DFT results

| Formula | Symmetry | Method | Frequency of the most intense Raman mode [1/cm] | Area % of the strongest Raman peak | Scattering efficiency of the strongest Raman line [×10⁻⁹ per cm per sr] | Raman efficiency summed over all modes [×10⁻⁹ per cm per sr] | Average electronic dielectric constant |
|---|---|---|---|---|---|---|---|
| Sn3TiO8 | Immm | r2SCAN meta-GGA | 605 | 29 | 130 | 440 | 4.66 |